copper aluminum ditelluride (I-42d, tetragonal) (under uniaxial strain of -2.4% in the [110] direction) was studied in PBEsol, where its lowest optical phonon frequency at Γ (imaginary shown as negative) equals 53.88 cm-1.
Within PBEsol, cubic Laves phase Cu2Mg is found to have a lowest optical phonon frequency at Γ (imaginary shown as negative) of 111.7 cm-1.
Within SevenNet-l3i5 (machine-learned potential), HfZrMg4O8 (C2/m, monoclinic) is found to have a lowest optical phonon frequency at Γ (imaginary shown as negative) of 84.33 cm-1.
WTi (Pm-3m, cubic) ((001) in-plane biaxial strain of +1%) was studied in r²SCAN, where its lowest optical phonon frequency at Γ (imaginary shown as negative) equals 241.6 cm-1.
PtRuBe2 (P4/mmm, tetragonal) (at 8 gigapascals) was studied in r²SCAN+rVV10, where its lowest optical phonon frequency at Γ (imaginary shown as negative) equals 122.4 cm-1.
Within PBEsol, HfAl2SrO6 (P4/mmm, tetragonal) is found to have a lowest optical phonon frequency at Γ (imaginary shown as negative) of -219.2 cm-1.
Within PBEsol, silicon dicarbide (P-3m1, trigonal) ((0001) in-plane biaxial strain of +0.5%) is found to have a lowest optical phonon frequency at Γ (imaginary shown as negative) of 199.2 cm-1.
rutile SnO2 (P42/mnm) (+1% biaxial strain in the (001) plane) was studied in LDA, where its lowest optical phonon frequency at Γ (imaginary shown as negative) equals 72.90 cm-1.
Within optB88-vdW, CuInSe2 (P-4m2) (+2% uniaxial strain along [001]) is found to have a lowest optical phonon frequency at Γ (imaginary shown as negative) of 47.39 cm-1.
Within PET-OMat-S (machine-learned potential), V2Se5 (Pbam, orthorhombic) is found to have a lowest optical phonon frequency at Γ (imaginary shown as negative) of 23.55 cm-1.
Cd7Sb (P4/mmm, tetragonal) was studied in MACE-MPA-0 (machine-learned potential), where its lowest optical phonon frequency at Γ (imaginary shown as negative) equals -25.50 cm-1.
Within PET-MAD-S 1.6 (machine-learned potential), VTaSe5 (I4mm, tetragonal) is found to have a lowest optical phonon frequency at Γ (imaginary shown as negative) of -49.14 cm-1.
Within PBEsol, MgZn2O3 (P3m1) (at 8 GPa) is found to have a lowest optical phonon frequency at Γ (imaginary shown as negative) of 73.09 cm-1.
Within PET-OMat-S (machine-learned potential), L12 Ni3Pt (Pm-3m) is found to have a lowest optical phonon frequency at Γ (imaginary shown as negative) of 152.8 cm-1.
Within PBEsol, MoVN2 (P-3m1, trigonal) is found to have a lowest optical phonon frequency at Γ (imaginary shown as negative) of 233.1 cm-1.
RuWTa2 (P4/mmm, tetragonal) (under uniaxial strain of +3% in the [110] direction) was studied in r²SCAN, where its lowest optical phonon frequency at Γ (imaginary shown as negative) equals 85.84 cm-1.
Within SevenNet-l3i5 (machine-learned potential), Nb3Al3N8 (P-6, hexagonal) is found to have a lowest optical phonon frequency at Γ (imaginary shown as negative) of 60.79 cm-1.
GaAlSb2 (P-4m2) was studied in PBEsol+D3(BJ), where its lowest optical phonon frequency at Γ (imaginary shown as negative) equals 52.93 cm-1.
AlGa3N4 (Cmmm, orthorhombic) was studied in r²SCAN, where its lowest optical phonon frequency at Γ (imaginary shown as negative) equals 168.5 cm-1.
Within PBEsol, ZrTiN2 (P-6m2) (+1.5% biaxial strain in the (0001) plane, other dimensions held) is found to have a lowest optical phonon frequency at Γ (imaginary shown as negative) of 198.8 cm-1.
A two-dimensional (2D) nanosheet of ZrSSe was studied in PBEsol, where its lowest optical phonon frequency at Γ (imaginary shown as negative) equals 116.6 cm-1.
AgLi4Cl5 (R-3m, rhombohedral) was studied in PET-OMAD-S (machine-learned potential), where its lowest optical phonon frequency at Γ (imaginary shown as negative) equals 49.71 cm-1.
ScAgS2 (R3m, rhombohedral) was studied in PET-OMat-S (machine-learned potential), where its lowest optical phonon frequency at Γ (imaginary shown as negative) equals 21.06 cm-1.
Within PBEsol, NaY2FeO6 (R-3) is found to have a lowest optical phonon frequency at Γ (imaginary shown as negative) of 151.8 cm-1.
Within CHGNet 0.3.0 (machine-learned potential), iridium monosilicide (P213, cubic) is found to have a lowest optical phonon frequency at Γ (imaginary shown as negative) of 70.61 cm-1.
Within PET-OMat-S (machine-learned potential), MgCu3O4 (Pm) is found to have a lowest optical phonon frequency at Γ (imaginary shown as negative) of 58.33 cm-1.
Within PBE, CuAu-ordered Ga2AsP (P-4m2, tetragonal) ((001) in-plane biaxial strain of +1%) is found to have a lowest optical phonon frequency at Γ (imaginary shown as negative) of 90.10 cm-1.
Within r²SCAN, alpha-CTa2 is found to have a lowest optical phonon frequency at Γ (imaginary shown as negative) of 122.7 cm-1.
Zr3HfN4 (C2/m, monoclinic) was studied in PET-MAD-S 1.6 (machine-learned potential), where its lowest optical phonon frequency at Γ (imaginary shown as negative) equals 121.6 cm-1.
Within PBE, BiPdLaSb (P4/nmm, tetragonal) is found to have a lowest optical phonon frequency at Γ (imaginary shown as negative) of 21.74 cm-1.
ZnCdSe2 (P63mc, hexagonal) (at the lattice parameters of HgZnSe2) was studied in PET-MAD-S 1.6 (machine-learned potential), where its lowest optical phonon frequency at Γ (imaginary shown as negative) equals 31.45 cm-1.
Sc6AlN7 (C2/m) was studied in SevenNet-l3i5 (machine-learned potential), where its lowest optical phonon frequency at Γ (imaginary shown as negative) equals -133.6 cm-1.